Simulation summary

| Compound | Symmetry | Case | Method | Remark | Calculated band gap [eV] | experiment |
|---|---|---|---|---|---|---|
| AgScTe2 | No. 122 | - | HSE06 | - | 2.2 | - |
| Mo4SeTe7 | No. 6 | - | GW (G0W0@PBE) | - | 1.0 | - |
| Ag2TeCl6 | R-3 | R-3 order with 33% unlike pairs | LDA | doubtful: a label or description may not fit the structure that was computed | 1.7 | - |
| Ti3Co7 | No. 12 | at 10 GPa | HSE06 | - | 0.0 | - |
| VRuPd2 | No. 123 | - | HSE06 | - | 0.0 | - |
| LaP | Fm-3m | on the lattice of AmP | HSE06 | - | 0.0 | - |
| C12H8AgN5O3 | No. 5 | at 1.5 GPa | HISS+SOC | - | 3.6 | - |
| WSTe | No. 10 | - | r²SCAN+SOC | - | 0.0 | - |
| RbLi2AsCl6 | No. 148 | - | PBEsol | - | 3.5 | - |
| Hg2Zn3Se4Te | No. 160 | at 6 GPa | r²SCAN50 | - | 3.1 | - |
| NbP6O12 | No. 148 | +1.2% biaxial strain in the (0001) plane | LDA | - | 0.0 | - |
| Mo2Al3 | No. 139 | +2.4% biaxial strain in the (001) plane | HSE06 | - | 0.0 | - |
| Ga4Al3P3As4 | No. 44 | - | GW (G0W0@r²SCAN) | - | 2.0 | - |
| Hf2N | P42/mnm | - | WC | - | 0.0 | - |
| PtTe | P42/m | - | HSE06 | - | 0.4 | PtTe (orthorhombic): band gap 0 eV (a metal, no gap) |
| BaVSSe2 | Amm2 | no spin | PBEsol | - | 0.0 | - |
| ZrNbMo2Cr4C4 | No. 107 | at 5 GPa | HISS | - | 0.0 | - |
| MnFe6 | C2/m | +2% uniaxial strain along [010] | HSE06 | not the ground state; doubtful: it relaxed to a cell whose proportions differ from the given one's by over 8% | 0.0 | - |
| Sr2Pb4O4BrCl3 | No. 1 | -3% biaxial strain in the (001) plane | LDA | - | 2.0 | - |
| Ni4AgPdSn8 | No. 12 | -2% biaxial strain in the (001) plane | HSE06 | - | 0.0 | - |
| Sc5Ga4 | No. 12 | on the lattice of Sc5Pb4 | PBEsol | - | 0.0 | - |
| lithium aluminum oxide (LiAlO2) | No. 122 | I-42d order | SOGGA11-X | - | 9.2 | - |
| Mg3Nb6O11 | No. 164 | +1.5% biaxial strain in the (10-10) plane | evGW@r²SCAN | - | 1.3 | - |
| Nb3Pb2 | P4/mbm | - | PBEsol | - | 0.0 | - |
| MgC2 | P42/mnm | +1.5% biaxial strain in the (110) plane | r2SCAN | - | 3.0 | - |
| NbCu | No. 129 | - | LDA | - | 0.0 | - |
| alpha-tetrathiafulvalene (C6H4S4) | P21/c | - | rVV10 | - | 1.2 | - |
| HgSb2SeSCl2 | Cm | -1% biaxial strain in the (100) plane | rSCAN | - | 1.3 | - |
| Ga4B2As5Sb | No. 156 | - | WC | - | 0.0 | - |
| Na2HgSnCl6 | No. 146 | - | optB86b-vdW | - | 1.6 | - |
| CsMgAlP2 | No. 12 | on the lattice of CsCdAlP2 | PBEsol | - | 1.5 | - |
| Fe3Ir5CoNi | No. 6 | - | PBEsol | - | 0.0 | - |